Calculated properties

HSE06+D3(BJ) predicts that HfTi2S6 (space group P-31m) (remark: without LO-TO splitting) has a highest Γ-point phonon frequency of 386 cm⁻¹.
In the lab, unstrained Sc2Si2O7 (thortveitite, C2/m) shows a refractive index of 1.793 (single crystal, at 589 nm, middle principal value). HSE06+BSE gives thortveitite (scandium disilicate) (space group C2/m) (+2.4% biaxial strain in (001), no Poisson relaxation) a binding energy of the first direct exciton of 1.186 eV, an excitation energy of the lowest-lying bright excitonic state of 5.463 eV and an index of refraction n at a wavelength of 589 nm accounting for electron-hole attraction of 1.876.
PBEsol on HSE06 bands + SOC gives GaAlS₂Se (space group Cm) (-1.2% uniaxial strain parallel to [010]) an orientation-averaged electron mobility at 300 K of 230.6 cm²/(V s), an electron mobility along the stress direction at 300 K of 232.3 cm²/(V s), a mean electron mobility transverse to the applied stress at 300 K of 229.8 cm²/(V s), a Tr(μh)/3 at T = 300 K of 16.41 cm²/(V s), a hole mobility along the stress direction at 300 K of 32.01 cm²/(V s) and an average μh normal to the stress axis at 300 K of 8.609 cm²/(V s).
DFT-LDA gives TiPtSi (space group F4̄3m) (under biaxial strain of +1% in the (110) plane) an atomic volume of 16.5 Å³ per atom.
r2SCAN+D3(BJ) predicts that BiSb₃Se₂Te₄ (space group Pm) (remark: doubtful: the gap is so narrow that the bands may be inverted) has a harmonic mean of the directional hole effective masses of 0.120 m_e.
LDA+SOC gives Mo2Si2C (space group P63/mmc) a D(E) averaged from about 0.2 eV below to about 0.2 eV above EF of 0.464 states/eV per atom.
GFN1-xTB (tight binding) gives 3R-tungsten disulfide (+1.5% shear, axes [11̄00] and [112̄0]) a frequency of the lowest Γ-point optical mode (negative values denote imaginary frequencies) of 307.8 cm⁻¹.
HSE predicts that BaCdCuAs2 (space group I-4m2) has an elastic stiffness constant C33 of 59.57 GPa, an elastic stiffness constant C44 of 19.56 GPa, a ν (Hill average) of 0.329, an aggregate compressional wave velocity VP of 3.502 km/s, a polycrystalline transverse sound velocity of 1.770 km/s and a Debye temperature from elastic constants of 206.3 K.
GLLB-SC gives MgBeSi₂As₄ (space group I4̄) a conduction-band effective mass of 0.39 m_e.
r²SCAN gives Ag₂ZnSiTe₄ (space group I4̄) a mass per unit volume of 5.693 g/cm³, a mean nearest-neighbour (NN) spacing of 2.617 angstrom, a cell length a of 6.334 angstrom, a lattice parameter c of 11.92 angstrom and an avg. NN distance at the Si site (4 neighbors) of 2.541 angstrom.
r²SCAN gives WPdPt (space group Cmcm) (lattice parameters set to WPdNi values) a frequency of the lowest Γ-point optical mode (negative values denote imaginary frequencies) of 99.56 cm⁻¹.
LDA (VWN) gives RhPt₂Sn₂ (space group P3̄m1) (lattice parameters set to RhPt₂Ga₂ values) a D(E) averaged from about 0.2 eV below to about 0.2 eV above EF of 0.618 states/eV per atom.
DFT-LDA gives KCd₂InTe₂Se₂ (space group Fmm2) a harmonic mean of the directional hole effective masses of 0.302 m_e.
PET-OMat-S (machine-learned potential) gives NiPt₂Au₉ (space group C2/m) (+3% biaxial strain in (001), no Poisson relaxation) (remark: without LO-TO splitting) a highest Γ-point phonon frequency of 154 cm⁻¹.
OFR2 gives Cs₂RuClBr₅ (space group I4mm) an enthalpy of formation of -1.31 eV/atom.
GGA-PBEsol gives Zr₂PdSb₃ (space group P4̄m2) an atomic volume of 21.8 Å³ per atom.